Formula & Symmetry & Case & Theory & Remark & Result \\
\hline
InGaAlSb3 & P3m1 & Hg substituting for In (site 1 of 2), 1 in 6 & r²SCAN & - & calculated gap between the highest occupied and lowest unoccupied levels 0.000 eV \\
Y$_{2}$Ni$_{3}$TlGe$_{4}$ & P$\bar{4}$m2, #115 & - & PET-OMat-S (machine-learned potential) & - & mean atomic volume 17.8 Å3/atom \\
barium tungsten oxide (BaWO$_{4}$) & C2/c, #15 & nickel atom occupying a tungsten lattice site (Ni$_{\mathrm{W}}$), 1-in-4 replacement & PBEsol & - & total magnetic moment per cell 4 Bohr magnetons; maximum atom-resolved spin moment 1.474 Bohr magnetons \\
MgNi$_{2}$H$_{3}$ & Cmce, #64 & - & HSE06 & doubtful: it includes the strain energy of another functional's geometry & ΔE$_{f}$ -0.25 eV/atom \\
Au$_{4}$Al$_{3}$ (110) & I4/mmm, #139 & film 4.9 angstroms in thickness & r²SCAN & - & density of electronic states g(E) within roughly 0.2 eV on either side of the Fermi level 0.329 states/eV per atom \\
rubidium hexafluororuthenate(V) (RbRuF$_{6}$) & R$\bar{3}$m, #166 & (11$\bar{2}$0) surface, film 7.8 angstroms in thickness & PBEsol & - & ionization energy 7.76 eV \\
Ga$_{2}$AlPAs$_{2}$ (010) & Imm2, #44 & film 4.0 angstroms in thickness & vdW-DF2 & - & conduction band minimum below the vacuum level 3.66 eV \\
Cs2Cu2SSe & Amm2 & neutral Cu-on-S antisite, 36-atom cell & HSE06 & - & average outward breathing displacement of the defect's nearest neighbours 0.157 Å; displacement d$_{max}$ of the most displaced host atom 0.340 Å \\